DFT results

r2SCAN+rVV10 predicts that a shorted thin-film capacitor of wurtzite-structured Al$_{0.67}$Sc$_{0.33}$N(0001) with Ta-terminated TaN(111) as top and bottom electrodes (8 cation planes thick, ordered alloy with zigzag chains of the rarer cation, rock-salt TaN strained to fit the film, abrupt single-domain model, polarized from bottom to top, with one N vacancy in the outermost layer at the bottom interface, one per 55 Å², neutral cell) (remark: not checked against measurements; the electrode is strained by up to 5.4%; an electrode reconstructed) has a vacancy formation energy (relative to N2 at 0 K, uncorrected) of 3.21 eV, a number of electrons that the defect gives the bottom electrode's own atoms (Bader) of 0.85 and a number of electrons that the defect gives the top electrode's own atoms (Bader) of 0.00. RPBE on r2SCAN+rVV10 geometries gives a shorted capacitor of wurtzite Al0.67Sc0.33N (0001) between Al(111) electrodes (8 cation planes thick, ordered alloy with zigzag chains of the rarer cation, fcc Al strained to fit the film, abrupt single-domain model, polarized from bottom to top, with one N vacancy in the layer of cation plane 3 from the bottom, one per 55 Å², neutral cell) (remark: not checked against measurements; an electrode reconstructed) a vacancy formation energy (relative to N2 at 0 K, uncorrected) of 3.69 eV. spin-polarized r2SCAN+rVV10 on geometries relaxed without spin gives (111)-oriented polar orthorhombic ZrO$_{2}$ (space group Pca2_1) between short-circuited (0001)-oriented ruthenium electrodes (6 cation planes thick, hcp Ru strained to fit the film, abrupt single-domain model, polarization counted from cubic fluorite, polarized from bottom to top, with one O vacancy just above cation plane 4 from the bottom (by its place in the cubic fluorite), on a site that is fourfold in the bulk, one per 46 Å², neutral cell) (remark: not checked against measurements) a vacancy formation energy (relative to O2 at 0 K, uncorrected) of 6.36 eV. PBEsol with a finer k-mesh on r2SCAN+rVV10 geometries predicts that (111)-oriented polar orthorhombic HfO$_{2}$ (space group Pca2_1) between short-circuited (0001)-oriented ruthenium electrodes (6 cation planes thick, hcp Ru strained to fit the film, abrupt single-domain model, polarization counted from cubic fluorite, polarized from bottom to top, with one O vacancy just above cation plane 4 from the bottom (by its place in the cubic fluorite), on a site that is threefold in the bulk, one per 45 Å², neutral cell) (remark: not checked against measurements; the defect may be spread over several sites; includes a change in the film far from the defect) has a vacancy formation energy (relative to O2 at 0 K, uncorrected) of 6.11 eV.